## net deposition reaction 2Ni(CO)4(g) + 3SiH2Cl2(g) = Ni2Si(s) + 2SiHCl3(g) + 8CO(g) + 2H2(g)
optB88-vdW//rev-vdW-DF2 results
remark: this method missed its lab check, putting depositions too far uphill
electronic contribution to the reaction energy: 3.87 eV
reaction free energy at 200 °C with each gas at 1 bar: -0.87 eV
reaction free energy at 300 °C with each gas at 1 bar: -1.76 eV
reaction free energy at 400 °C with each gas at 1 bar: -2.65 eV

## Al4Ca (I4/mmm), point defect V_Ca
RPBE results
remark: the same calculation in r2SCAN missed its lab check on diffusion in compounds
effective defect formation energy in the stoichiometric compound at 300 °C: 0.46 eV

## a-Ga-Zn-O (cation ratio Ga:Zn = 5:1), O atom (bonded to 3 Ga; 3.44 Å from the defect) at interstitial H (charge -1; as a hydroxyl; nearest metals Ga at 2.4 Å, Ga at 2.6 Å, Ga at 2.6 Å, Ga at 2.8 Å and Zn at 2.8 Å)
DFT-r2SCAN results
remark: such values missed their lab check; a learned potential made the glass; it may ionize in a larger cell; metals trap two of the electrons, and in HSE06 such forms are almost never as stable as charge +1; includes a lasting rearrangement of the glass
¹⁷O C_Q: 5.89 MHz
asymmetry parameter of the nuclear quadrupole interaction: 0.37

## titanium self-diffusion along the symmetric [1-100] tilt grain boundary on the (11-21) plane in hcp Ti
DFT-PBEsol results
remark: the same calculation in r2SCAN missed its lab check; not relaxed in its magnetic state; may depend on the cell's width
activation energy in the easiest direction minus the bulk value: -0.89 eV

## isolated Mo adatom on Cu(111) covered with 0.25 ML of N
RPBE results
remark: the same calculation in r2SCAN+rVV10 missed its lab check on metal adatoms; the adatom is metastable, as it's lower once it enters or rearranges the surface; the added element's arrangement is assumed
Eb of the adatom relative to the free atom (negative = bound): -7.833 eV

## (100) surface of Si0.5Ge0.5 in the 2×1 reconstruction with one H at each end of every dimer, etch step (*Si)SiF3 + HF(g) + H2O(g) → *SiH + H2O(g) + SiF4(g) (HF breaking the last Si-Si back bond, with H2O as the proton's relay; once the site has reacted with 2 HF), initial-state bond distances at the Si site: 1.58, 1.59 and 1.59 Å to F, 2.33 Å to another Si, with the 2.33 Å bond breaking, surface cell of 1.22 nm²
HSE06-D3(BJ)//r²SCAN+rVV10 results
remark: its k-points omit Γ, so the gap may be too wide; one random arrangement of the alloy; the saddle covers only a later part of the step
calculated thin-slab band gap including surface states at the transition state: 2.16 eV

## wurtzite AlN with Gd on 16.7% of the cation sites, stress-free, one quasi-random Al40Gd8N48 cell, single domain
DFT-HSE06 results
remark: not checked against measurements
piezoelectric stress coefficient e33: 1.61 C/m²
piezoelectric stress coefficient e31: -0.69 C/m²
piezoelectric stress coefficient e15: -0.40 C/m²
e31,eff of a substrate-clamped thin film: -1.32 C/m²

## amorphous SiO2 with 4.1 OH per nm², reaction [C4H9O3P]H* + Hf(OtBu)4 → [C4H9O3P]Hf(OtBu)3* + tBuOH (Hf(OtBu)4 = tetrakis(tert-butoxo)hafnium) at a full inhibitor layer of butylphosphonic acid (bound by BuPO3H2 + OH* → PC4H10O3* + H2O; 3.4 per nm²), 1.45 nm² cell
r²SCAN+rVV10 results
remark: not checked against measurements; one patch of a glass that a learned potential made; the slab has a lower form; the top may be a constrained point on the way into the layer
ETS relative to the separated reactants: -0.69 eV

## gas-phase dissociative electron attachment e⁻ + Ir(allyl)(CO)2 → Ir(allyl)(CO)⁻ + CO
r²SCAN-D4//ωB97X-D3(BJ) results
remark: not checked against measurements
thermodynamic energy threshold E_thr at 0 K: 1.45 eV

## isolated neutral Mg–Ni atom pair, energetically lowest electronic state obtained
scalar-relativistic r²SCAN results
energy of the second-lowest electron configuration found relative to the lowest at r = 0.25 Å: 0.82 eV
energy of the second-lowest electron configuration found relative to the lowest at r = 0.5 Å: 0.90 eV
energy of the second-lowest electron configuration found relative to the lowest at r = 0.6 Å: 0.41 eV
energy of the second-lowest electron configuration found relative to the lowest at r = 0.7 Å: 0.09 eV
energy of the second-lowest electron configuration found relative to the lowest at r = 0.8 Å: 0.25 eV
energy of the second-lowest electron configuration found relative to the lowest at r = 0.9 Å: 0.07 eV

## near-interface Al_In after H addition in a stack of amorphous Al2O3 on (001)-oriented bixbyite In2O3, site in bixbyite In2O3, depth 6.6 Å, origin at interface 1
HISS results
remark: one site in one model; shallow levels aren't counted; its depth differs with its charge
net charge of the most stable defect state at EF − EV = 0 in bixbyite In2O3: 3 e
stable charge state with the Fermi level at the conduction band minimum of bixbyite In2O3: 1 e

## the gas-phase dissociative electron attachment e⁻ + SbCl2(OMe) → SbCl2⁻ + OCH3
B2GP-PLYP-D3(BJ)//ωB97X-D3(BJ) results
remark: not checked against measurements; a ground state's spin is unsure
thermodynamic energy threshold E_thr at 0 K: 1.33 eV